DFT results

Within DFT (r2SCAN), KNaTl2Cl8 [I-4] is found to have a theoretical band gap of 2.61 eV.
KNa4I5 [Immm, no. 71] was studied in hybrid DFT (HSE06), where its theoretical band gap equals 4.58 eV.